wurtzite GaN [P63mc], B on Ga's site next to a vacancy of Ga, charge 0, spin 3/2, about C1 symmetry, nucleus: N with 3 Ga at 1.92 to 1.94 Å, 3.91 Å from the atom with the most spin | HSE06 hybrid DFT | isotropic ¹⁴N hyperfine coupling a: 12.0 MHz | axial ¹⁴N hyperfine coupling b (A∥ = a + 2b): 12.3 MHz | quadrupole coupling eQVzz/h of ¹⁴N: 4.00 MHz | field-gradient asymmetry η: 0.05 | net spin on the atom (in its Voronoi cell): 0.812 electrons | net s spin on the atom (in its PAW sphere): 0.023 electrons
β-silicon nitride, vacancy–titanium complex (VN–TiSi), charge -2, spin 1/2, on the N site with 3 Si at a mean 1.74 Å, about Cs symmetry, nucleus: N with 2 Si at 1.67 to 1.68 Å and 1 Ti at 2.00 Å, 2.0 Å from the atom with the most spin | r2SCAN on HSE06 geometries (remark: in a test radical the isotropic part was over 25% off the all-electron value) | isotropic ¹⁴N hyperfine coupling a: -4.10 MHz | axial ¹⁴N hyperfine coupling b (A∥ = a + 2b): 0.69 MHz
sinoite (disilicon dinitride oxide), hydrogen–vacancy complex (H<sub>i</sub>–Va<sub>N</sub>), charge -1, spin 1/2, about C1 symmetry, nucleus: N with 3 Si at 1.71 to 1.81 Å, 1.81 Å from the atom with the most spin | HSE06 hybrid DFT (remark: this charge is never the stable one) | isotropic ¹⁴N hyperfine coupling a: 38.2 MHz | axial ¹⁴N hyperfine coupling b (A∥ = a + 2b): 2.25 MHz | quadrupole coupling eQVzz/h of ¹⁴N: -2.24 MHz | field-gradient asymmetry η: 0.28 | net spin on the atom (in its Voronoi cell): 0.060 electrons | net s spin on the atom (in its PAW sphere): 0.012 electrons
wurtzite aluminum nitride [P6<sub>3</sub>mc], hydrogen–carbon complex (H<sub>i</sub>–C<sub>N</sub>), charge +1, spin 1/2, about Cs symmetry, nucleus: N with 4 Al at 1.87 to 1.90 Å, 3.03 Å from the atom with the most spin, mean of 2 alike | DD-PBE0 on HSE06 geometries | isotropic ¹⁴N hyperfine coupling a: 3.80 MHz | axial ¹⁴N hyperfine coupling b (A∥ = a + 2b): 2.94 MHz | quadrupole coupling eQVzz/h of ¹⁴N: 0.24 MHz | net spin on the atom (in its Voronoi cell): 0.052 electrons